DD-r²SCAN gives a substitutional Sb impurity neighboring the C interstitial in diamond cubic Si (μ_tot(q = 0) = 1 μB, μ_tot(q = -1) = 0 μB) a mass-weighted displacement ΔQ between the charge states (0/-1) of 3.24 amu^½ Å and a largest displacement of an atom between the charge states (0/-1) of 0.25 Å.
RPBE predicts that an ordered substitutional alloy with Si occupying 1/16 of the W sites in W in Im-3m (neutral W15Si supercell, space group Pm-3m, uniaxial tension along [100], transverse stresses relaxed) has a true tensile stress (at 1% tensile strain) of 3.32 GPa, a true tensile stress (at 2.5% tensile strain) of 7.90 GPa, a true tensile stress (at 5% tensile strain) of 14.3 GPa, a true tensile stress (at 7.5% tensile strain) of 18.9 GPa, a true tensile stress (at 10% tensile strain) of 21.1 GPa and a true tensile stress (at 12.5% tensile strain) of 22.4 GPa.
rev-vdW-DF2 gives the elementary step RhF6* → RhF5* + F* on C2H5-covered Rh(111) with 5.0 preadsorbed C2H5 per nm² (periodic surface cell of 1.01 square nanometres) a Rh-F distance in the transition state (breaking bond) of 3.28 Å, a magnitude of the transition state's imaginary frequency (rigid slab) of 21 cm-1, a net Bader charge on the adsorbate in the transition state of -1.91 e and a zero-point correction to the forward barrier of -0.04 eV.
DFT-HSE06 gives a Be-on-Al substitution neighboring a Hf-on-Al substitution in wurtzite AlN (most favourable atomic arrangement for each defect charge) (remark: not checked against measurements) a relaxation volume (charge -1, Fermi level at the valence band top) of 4.9 Å³, a relaxation volume (charge -1, Fermi level at the conduction band bottom) of -2.1 Å³, a slope of the formation energy with tensile biaxial strain in the (001) plane (charge -1, Fermi level at the valence band top) of -253 meV/%, a slope of the formation energy with tensile strain under uniaxial stress along [100] (charge -1, Fermi level at the valence band top, minimum over orientations) of -97 meV/% and a slope of the formation energy with tensile strain under uniaxial stress along [100] (charge -1, Fermi level at the valence band top, maximum over orientations) of -82 meV/%.
r²SCAN on HSE06 geometries predicts that Al on Ga's site next to F on N's site in wurtzite GaN in P63mc (charge +1, spin 1/2, about Cs symmetry, nucleus: N with 4 Ga at 1.91 to 1.97 Å, 3.75 Å from the atom with the most spin, mean of 2 alike) (remark: this charge is never the stable one; in a test radical the isotropic part was over 25% off the all-electron value) has an isotropic ¹⁴N hyperfine coupling a of 11.1 MHz and an axial ¹⁴N hyperfine coupling b (A∥ = a + 2b) of 1.20 MHz.
HSE06 ΔSCF on r²SCAN geometries predicts that a Zn atom (neighbours O at 1.95, 1.98 and 2.05 Å; H at 1.57 Å; nearest metal Zn at 2.63 Å; 1.57 Å from the defect) at an O vacancy with one H 2.2 Å away (charge -1; as H on metal; the missing O was bonded to 4 Zn; the metals nearest to the vacant site are Zn at 1.6 Å, Zn at 1.6 Å, Zn at 1.9 Å, Zn at 2.3 Å and Zn at 3.4 Å) in In-Zn-O in the amorphous phase (In:Zn at. ratio 1:5) (remark: not checked against measurements; a learned potential made the glass; it may ionize in a larger cell; metals trap two of the electrons, and in HSE06 such forms are almost never as stable as charge +1; without the cell's charged background, about 0.2 eV higher per unit of positive charge) has a core-level Zn 2p binding-energy shift (relative to its element's mean in the defect-free film) of -0.01 eV.
ωB97M-V/C-PCM//B3LYP-D4 predicts that the Si-N bond-breaking reaction in wet etching of silicon nitride (modeled as a Si(NH2)F2-NHSiH3 cluster) by aqueous OH⁻ with N(CH3)4⁺ (3 extra explicit H2O, [preassociated etchant] = 1 M, associative mechanism) (remark: this method missed its lab check) has a Gibbs energy of the reactant complex relative to the separated reactants (25 °C) of 21.8 kJ/mol, a Gibbs energy of the first intermediate relative to the separated reactants (adduct, 25 °C) of -58.6 kJ/mol, a Gibbs energy of the second transition state relative to the separated reactants (H transfer, 25 °C) of 11.5 kJ/mol, a Gibbs energy of the second intermediate relative to the separated reactants (adduct, 25 °C) of 9.9 kJ/mol and a Gibbs energy of the product complex relative to the separated reactants (25 °C) of -73.9 kJ/mol.
RPBE predicts that S diffusion along the coincidence interface of Cu(111) with Al-terminated wurtzite AlN(0001) (13:9 lattice match, 13.9° rotation, strains of -2.2% and -2.2% in AlN) (remark: the same calculation in r2SCAN missed its lab check; an idealized interface) has an activation energy including any defect formation (along [-101]) of 1.57 eV, an activation energy including any defect formation (along [1-21]) of 1.57 eV, an activation energy in the easiest direction minus the bulk's of 0.29 eV and an activation energy in the easiest direction minus the bulk's, plus the segregation energy of -0.93 eV.